First-principles data

Calculations on Y on Al's site next to a vacancy of O in α-Al2O3 (R-3c) (charge -1, spin 1/2, about C1 symmetry, nucleus: Al with 5 O at 1.82 to 2.05 Å, 2.7 Å from the atom with the most spin) with HSE06 (remark: the isotropic part lacks core polarization) yield a principal ²⁷Al hyperfine value (smallest in size) of 444 MHz, a principal ²⁷Al hyperfine value (middle in size) of 444 MHz and a principal ²⁷Al hyperfine value (largest in size) of 513 MHz.
With HSE06 ΔSCF, we obtain for a Hf atom (bonded to 5 O at 1.89 to 2.20 Å; 2.8 Å into the amorphous HfO2 from the SiO2/HfO2 interface nearest the channel's lower face) in a stack of HfO2/SiO2 on Si(001) (remark: atoms' shifts narrowly missed their lab check; one small model of the interface; a final state kept from drawing electrons into an empty level; the frozen core made Hf's shifts 21% too large in test molecules) a core-level Hf 4f binding-energy shift (relative to the mean line inside the amorphous HfO2) of -0.06 eV.
Calculations on the reaction Zn-O + H2 → Zn-H + H-O of one molecule with one Zn-O bond in amorphous Zn2SiO4 (at one 3.36 Å bond picked for a low transition state, with the attacked Zn bonded to 3 O, and the leaving O to 1 Si and 2 Zn at angles of 65°, 113° and 139° to the bond, at the transition state) with r²SCAN+rVV10 (remark: a learned potential made the glass; other bonds change too; reducing the cations instead may be far more favourable; the attacked bond doesn't fully break; a higher saddle may lie on the way) yield a Bader charge of the attacked Zn of 1.25 e, a Bader charge of the leaving O of -1.41 e, a Bader charge of the molecule's attacking H of -0.34 e and a Bader charge of the transferred H of 0.41 e.
Calculations on a vacuum-separated HfO2 (211) slab containing 5 cation planes and constructed from the antipolar orthorhombic structure (space group Pbca) (orientation given for a 10.0 × 5.2 × 5.0 Å bulk cell, top and bottom each with 4 × (O exchanged for 2 F) per 89 Å²) with r²SCAN+rVV10 (remark: not checked against measurements) yield a mean bond length in cation layer 1 (counted from the surface, mean of both faces) of 2.113 Å, a mean bond length in cation layer 2 (counted from the surface, mean of both faces) of 2.134 Å and a mean bond length in cation layer 3 (counted from the surface, mean of both faces) of 2.133 Å.
Calculations on an O atom (in C3H9O3Ti; bonded to C and Ti, and to Ti of the surface) of the adsorbed product of the step O-H* + Ti(OMe)4 → O-Ti(OMe)3* + MeOH on hydroxylated anatase TiO2(001) at a terminal OH coverage of 4.7 nm⁻² (at a coverage of 0.78/nm²) with HSE06 ΔSCF on r²SCAN+rVV10 geometries (remark: its lab check passed, but had no case like this; the real surface's full reconstruction is left out; the product may have lower forms) yield a core-level O 1s binding energy (from the vacuum level of the adsorbate-free surface, calibrated to one measured line) of 537.29 eV and a core-level O 1s binding-energy shift (relative to the substrate's own line) of 1.54 eV.
With PBE0-D3(BJ)//ωB97X-D3(BJ), we obtain for the gas-phase ion-pair formation e⁻ + Co(acac)(CO) → Co(acac)⁻ + CO⁺ + e⁻ (acac: acetylacetonato) (remark: not checked against measurements) a thermochemical threshold energy at 0 K of 15.47 eV.
With PBEsol, we obtain for the band of the bend of OH bonded to Si (mixed with the Si-O stretch of OH bonded to Si; the 2nd highest in wavenumber of 3 such; one mode per cell) at the reacting site before the step O-H* + (O)2Hf(NEtMe)2* → (O)3Hf(NEtMe)* + HNEtMe (earlier: Hf(NEtMe)4 binds at O-H and loses NEtMe as HNEtMe, then the grafted group loses NEtMe as HNEtMe to another O-H) on a-SiO2 with 4.1 surface OH sites per nm² (supercell cross-section 1.5 nm²) (remark: not checked against measurements; one small patch, and a learned potential made the glass) an infrared intensity (per cell, field normal to the surface) of 4.4 km/mol.
With BEEF-vdW on rescaled rev-vdW-DF2 geometries, we obtain for S migration toward the interior of rhodium at its stepped (211) surface (1.4 S nm⁻², initial state: lowest-energy site ≤ 2.15 Å deep, final state: lowest-energy site 2.15–4.3 Å deep) (remark: not checked against measurements; a host atom moved far off its site; the saddle leads to a state with a displaced host atom; not the effective barrier, as the route passes a lower minimum that would trap the atom) an energy of the saddle point relative to the starting site (without zero-point energy) of 2.16 eV.
Calculations on diamond-structure Ge (Fd-3m) in which Cd replaces 0.781% of the atoms (N_Cd = 3.4×10²⁰ cm⁻³) (neutral dopants in a periodic supercell, undoped r2SCAN lattice parameters, without SOC, CBM taken at L) with r2SCAN (remark: not checked against measurements) yield a shift of the valence band edge on doping (aligned at the host's cores) of 0.195 eV, a spectral weight kept by the valence band edge of 75 %, a share of the valence band edge on Cd of 5.7 %, a shift of the conduction band edge on doping (aligned at the host's cores) of 0.036 eV, a spectral weight kept by the conduction band edge of 96 % and a share of the conduction band edge on Cd of 0.2 %.
With HSE06, we obtain for Bi on Si's site in Si2N2O (Cmc21) (charge -2, spin 1/2, about C1 symmetry, nucleus: Bi with 1 O at 2.08 Å and 1 N at 2.24 Å, part of the defect and with the most spin) (remark: this charge is never the stable one; the isotropic part lacks core polarization) a principal ²⁰⁹Bi hyperfine value (smallest in size) of 92.4 MHz, a principal ²⁰⁹Bi hyperfine value (middle in size) of -2279 MHz and a principal ²⁰⁹Bi hyperfine value (largest in size) of -2287 MHz.
With r2SCAN, we obtain for an O atom (bonded to 1 In, 2 Ga and 1 Zn; to 2 In and 1 Ga without the defect; 2.57 Å from the defect) at an O vacancy with one H 3.6 Å away (charge -1; as H on metal; the missing O was bonded to 2 In and 1 Ga; the metals nearest to the vacant site are Zn at 1.5 Å, In at 1.9 Å, Zn at 2.1 Å, Zn at 2.6 Å and Ga at 3.0 Å) in a-InGaZnO4 (cooling rate 270 K/ps) (remark: not checked against measurements; a learned potential made the glass; metals trap two of the electrons, and in HSE06 such forms are almost never as stable as charge +1; includes a lasting rearrangement of the glass; without the cell's charged background, about 0.2 eV higher per unit of positive charge; with the core hole its sign may differ) an initial-state O 1s binding-energy shift (relative to its element's mean in the defect-free film) of 0.29 eV and an initial-state O 1s binding-energy shift (relative to the same atom without the defect) of -0.02 eV.
With RPBE on r²SCAN+rVV10 geometries, we obtain for a shorted capacitor of wurtzite Al0.67Sc0.33N (0001) between Mo(110) electrodes (8 cation planes thick, ordered alloy with zigzag chains of the rarer cation, bcc Mo strained to fit the film, abrupt single-domain model, with 1/3 N removed for each outermost cation at its top interface, polarized away from the top interface) (remark: not checked against measurements) a shift of the top interface's electron barrier from the stoichiometric interface's of -0.20 eV.
With RPBE, we obtain for an ordered alloy with Nb substituting for 1 of 8 Ti atoms in TiN (Fm-3m) (neutral Ti7NbN8 cell of symmetry Fm-3m, in tension along [100], other stresses relaxed) (remark: not checked against measurements; earlier instabilities weren't tested; the pure host has one before its peak) an ideal tensile strength (first peak of the true stress) of 28.3 GPa and an engineering tensile strain at the peak stress of 12.5 %.
Calculations on a Ga atom (bonded to 4 O; 3.99 Å from the defect) at interstitial H (charge +1; as a hydroxyl; nearest metals Ga at 2.4 Å, Zn at 2.6 Å, Zn at 2.6 Å, Ga at 2.6 Å and Zn at 2.7 Å) in a-GaZnO (Ga:Zn = 1:1) with r2SCAN (remark: not checked against measurements; a learned potential made the glass; without the cell's charged background, about 0.2 eV higher per unit of positive charge; with the core hole its sign may differ) yield an initial-state Ga 1s binding-energy shift (relative to its element's mean in the defect-free film) of 0.28 eV and an initial-state Ga 1s binding-energy shift (relative to the same atom without the defect) of 0.04 eV.
With RPBE//rev-vdW-DF2, we obtain for the reaction Ni(EtCp)2* → Ni(cyclo[C(CHCH3)CHCHCHCH])(EtCp)* + H* on Ni/Si-terminated NiSi(111) precovered with 3.9 I per nm² (cell cross-section 1.54 nm^2) (remark: the layer rearranges into a higher form than its reference, and a lower one may exist) an energy of the transition state less that on the clean surface, both relative to the gas of 1.02 eV.
Calculations on an O atom (bonded to 1 In, 2 Ga and 1 Zn at 1.92 to 2.21 Å) in amorphous 1:3:6 indium-gallium-zinc oxide (melt-quench model no. 5, without defects) with HSE06 on r²SCAN geometries (remark: such values missed their lab check; a learned potential made the glass) yield a quadrupole coupling C_Q of ¹⁷O of -2.27 MHz.
Calculations on the oxidation of the Si-Si bond in the silicon cluster model Si(SiH3)3-SiH3 by aqueous H2O2/HCl (3 more explicit waters, c(etchant) = 1 mol/L, etchant preassembled, oxidation in one step) with LC-ωPBE-D3(BJ)/SMD//B3LYP-D4 (remark: this method missed its lab check) yield a Gibbs energy barrier at 25 °C (largest rise from the reactants or any minimum reached first) of 144.7 kJ/mol and a log10 of the Eyring rate per bond in s⁻¹ (25 °C, 1 mol/L of preassociated etchant) of -12.6.
Calculations on interstitial W in zinc-blende GaAs (F-43m) (charge +1, spin 1/2, about C3v symmetry, nucleus: Ga with 4 As at 2.44 to 2.48 Å, 4.68 Å from the atom with the most spin, mean of 6 alike) with r²SCAN on HSE06 geometries (remark: the isotropic part lacks core polarization; in a test radical the isotropic part was over 25% off the all-electron value) yield an isotropic ⁶⁹Ga hyperfine coupling a of -11.0 MHz and an axial ⁶⁹Ga hyperfine coupling b (A∥ = a + 2b) of -0.54 MHz.
Calculations on an O atom (bonded to 1 In, 1 Ga and 2 Zn; 3.34 Å from the defect) at an O vacancy with two H 3.6 and 3.9 Å away (charge +2; as one H on metal and a hydroxyl; the missing O was bonded to 1 In and 3 Zn; the metals nearest to the vacant site are Zn at 1.7 Å, Zn at 2.2 Å, Zn at 2.2 Å, In at 2.5 Å and Zn at 3.0 Å) in amorphous 2:1:3 indium-gallium-zinc oxide with r2SCAN (remark: not checked against measurements; a learned potential made the glass; without the cell's charged background, about 0.2 eV higher per unit of positive charge; with the core hole its sign may differ) yield an initial-state O 1s binding-energy shift (relative to its element's mean in the defect-free film) of 0.25 eV and an initial-state O 1s binding-energy shift (relative to the same atom without the defect) of 0.04 eV.
With r2SCAN, we obtain for the (C_N + Y_Al) complex in AlN (charge +3, C1 symmetry, atom: the defect's C, with 1 N, 2 Al and 1 Y as neighbours) (remark: the structure may be metastable in r2SCAN) an on-site force constant (stiffest axis, with all other atoms held) of 34.1 eV/Å², an on-site force constant (middle axis, with all other atoms held) of 22.3 eV/Å² and an on-site force constant (softest axis, with all other atoms held) of 9.20 eV/Å².
With HSE06 on r²SCAN geometries, we obtain for an O atom (bonded to 3 In at 2.07 to 2.11 Å) (the lower in coupling of 2 such) in a-In2O3 (melt-quench model no. 7, without defects) (remark: such values missed their lab check; a learned potential made the glass) a quadrupole coupling C_Q of ¹⁷O of 5.06 MHz.
Calculations on the formation of trigonal bipyramidal [Ti(NH3)(OH)4] (singlet) from distorted octahedral [Ti(NH3)(OH)4(H2O)] (singlet) in water (reaction balanced with liquid water) with PBE0-D3(BJ)/SMD//B3LYP-D4 with no outer waters (remark: not checked against measurements) yield a standard Gibbs energy change at 25 °C of -14.9 kJ/mol.
Calculations on the activated complex in the gas-phase protolytic reaction between PtF6 and CH3CH2OH that yields Pt(CH3CH2O)F5 and HF (step 1 of 2 along the triplet reaction coordinate) with ωB97X-D3(BJ) yield a magnitude of the imaginary frequency of 176 cm-1, a total Hirshfeld charge on the first reactant's atoms of -0.26 e and a net spin population on the first reactant's atoms of 1.00.
Calculations on gaseous NbCl4(OtBu)⁻ (doublet, anion of: (tert-butoxo)tetrachloroniobium) with ωB97X-D3(BJ) yield a highest Hirshfeld spin population on one Cl atom of 0.05 and a Hirshfeld spin population on the tert-butoxo ligand of 0.00.
With ωB97M(2) with measured sublimation enthalpies, we obtain for the reaction Cu(hfac)(cod)(g) + 4/3 (CH3)3CNH2(g) → Cu(s) + 11/8 cyclo[CHCHCHCHCHCHCHCH](g) + 4/3 CH3C(CH2)CH3(g) + 2 CO(g) + 2/3 N2(g) + 6 HF(g) (cod: 1,5-cyclooctadiene, hfac: hexafluoroacetylacetonate) (remark: the same calculation in ωB97M-V missed its lab check) a reaction enthalpy at 298 K of 2.85 eV.
With r2SCAN, we obtain for an In atom (neighbours O at 2.14, 2.14, 2.20, 2.22 and 2.31 Å; nearest metal Zn at 3.06 Å; 2.12 Å from the defect) at an O vacancy with one H 4.3 Å away (charge 0; as H on metal; the missing O was bonded to 3 Ga; the metals nearest to the vacant site are Ga at 1.7 Å, Zn at 2.0 Å, In at 2.1 Å, Ga at 3.1 Å and Zn at 3.4 Å) in amorphous 1:4:1 indium-gallium-zinc oxide (remark: a learned potential made the glass; this form is never the stable one in HSE06) a net s spin on the atom (in its PAW sphere) of 0.031 electrons, a net p spin on the atom (in its PAW sphere) of 0.030 electrons and a net d spin on the atom (in its PAW sphere) of 0.011 electrons.
Calculations on the N-O pair (interstitial N and interstitial O) in RuAl (Pm-3m) (CsCl type structure, 108-site supercell, 3.69 Å apart, sharing no host neighbours, N beside 2 Al and 4 Ru, O beside 2 Al and 2 Ru) with r2SCAN yield a change in the relaxation volume on pairing of 0.2 Å³, a largest displacement of a host atom of 0.34 Å, a Bader charge of N of -1.69 e, a shortest N-Al distance of 1.82 Å, a Bader charge of O of -1.42 e and a shortest O-Al distance of 1.81 Å.
Calculations on vacancy-assisted sodium migration in AuAl2 (Fm-3m) (substituting for Al, as a complex with a vacant Al site) with r2SCAN (remark: not checked against measurements; activation energies built on it missed their lab check) yield a migration barrier (in all three dimensions) of 1.12 eV and a top of the highest hop in which the guest moves (above the lowest guest-vacancy pair) of 0.11 eV.
Calculations on the reaction SiH3Cl* → SiH3* + Cl* on Si-terminated MnP-type RhSi(011) (axes b < a < c) precovered with 4.4 CH2CHCH2 per nm² (cell cross-section 1.58 nm^2) with rev-vdW-DF2 (remark: not checked against measurements; an adsorbed state may be short-lived; the layer rearranges into a higher form than its reference, and a lower one may exist) yield a reaction energy (each species adsorbed separately) of -0.31 eV.
With BEEF-vdW on rev-vdW-DF2 geometries, we obtain for an ordered monolayer of the carboxylic acid C9H18O2 (R-COOH → RCOO* + ½ H2, R = octyl) on clean palladium (111) surface (3.81 molecules/nm², 1 per cell) (remark: not checked against measurements; r2SCAN+rVV10's magnetism here may be an artefact) a reaction energy per molecule (from the uncoated surface and the gas, negative if favourable) of -0.50 eV and a work function of the uncoated surface of 5.47 eV.
Calculations on the aqueous cleavage of the In-As bond of In(OH)2(H2O)-AsH2 (a cluster model of InAs) by HF (1 further explicit water, etchant at 1 mol/L, a path on which the metal first binds the new group) with r²SCAN-D4/SMD//B3LYP-D4 (remark: this method missed its lab check; includes the metal's uptake of water; the metal may hold too few waters) yield a Gibbs energy of the product complex relative to the separated reactants (25 °C) of 22.2 kJ/mol.
With LAK, we obtain for an O vacancy in a stack of monoclinic HfO2(001) between Ti3AlC(001) electrodes (4.1 Å from the electrode's outer plane at interface 1, in the monoclinic HfO2, at a site bonded to 4 Hf, 7.5×10¹³ per cm²) (remark: one site in one model; not checked against measurements) a formation energy at the electrode's Fermi level (against O2 molecules) of 6.21 eV, a scavenging energy to move this site's O into the electrode (negative if favourable) (between the electrode's inner atoms) of 2.36 eV, a scavenging energy to move this site's O into the electrode (negative if favourable) (in a vacancy of C that the electrode already has) of 1.05 eV and an energy to move this site's O to the nearer interface (negative if favourable) of 0.66 eV.